First-principles data

* orthorhombic Zn₄Ba₃Si₄ [#71]: r2SCAN DOS near E_F (about ±0.4 eV) 0.288 states/eV per atom
* Cu5Sn [R32]: vdW-DF3-opt2 DOS near E_F (about ±0.4 eV) 0.294 states/eV per atom
* orthorhombic Al₈Rh₂NiCoIr₂ [#44]: HSE06 DOS near E_F (about ±0.4 eV) 0.295 states/eV per atom, energy relative to the composition-weighted average of IrCoRhAl₄ and IrNiRhAl₄ in their Amm2 forms -0.342 meV atom⁻¹
* rhombohedral GaAgPd₂Sc₄ [#166], neutral Sc on the Pd site, 32-atom simulation cell: r2SCAN DOS near E_F (about ±0.4 eV) 0.738 states/eV per atom
* Ta7Ir [Pm-3], neutral O interstitial, 32-atom cell: vdW-DF3-opt1 DOS near E_F (about ±0.4 eV) 0.838 states/eV per atom
* tetragonal CuZr₄P [#124]: r2SCAN+SOC DOS near E_F (about ±0.4 eV) 0.844 states/eV per atom
* FeNi5P [P4/mmm]: r2SCAN+SOC DOS near E_F (about ±0.4 eV) 0.477 states/eV per atom, maximum atom-resolved spin moment 3.343 μ_B, largest magnitude of the atomic orbital moment μ_L 0.046 μ_B
* tetragonal Ga₃AgPt₄Ca₂ [#115], neutral vacancy on the Ga sublattice (8-fold site), 30-atom simulation cell: optB88-vdW DOS near E_F (about ±0.4 eV) 0.336 states/eV per atom
* hexagonal In₃AuRh₂Y₃ [#189]: PBEsol DOS near E_F (about ±0.4 eV) 0.613 states/eV per atom
* Sr2AuIn6 [P-3]: r2SCAN+SOC DOS near E_F (about ±0.4 eV) 0.445 states/eV per atom
* monoclinic AlGa₂N₂As [#6], neutral vacancy on the N sublattice (site 2 of 4), 24-atom simulation cell: mTASK DOS near E_F (about ±0.4 eV) 0.085 states/eV per atom
* Co2WSiGe [Cmcm]: r2SCAN+rVV10 DOS near E_F (about ±0.4 eV) 0.688 states/eV per atom, energy relative to the composition-weighted average of Co₂WSi₂ and Co₂WGe₂ in their I4/mmm forms 8.456 meV atom⁻¹
* trigonal Al₃Pt₂ [#164], Ga atom occupying a Pt lattice site, substituted fraction x = 1/18: HSE06 DOS near E_F (about ±0.4 eV) 0.126 states/eV per atom
* tetragonal GaCuMg₆O₈ [#123], neutral vacancy on the Mg sublattice (site 1 of 3), 32-atom simulation cell: MS-B86bl DOS near E_F (about ±0.4 eV) 0.103 states/eV per atom
* Au2Sn3 [R-3c]: r2SCAN+D3(BJ)-ATM DOS near E_F (about ±0.4 eV) 0.407 states/eV per atom
* tetragonal Nb₂TaSi₂ [#127]: WC DOS near E_F (about ±0.4 eV) 0.559 states/eV per atom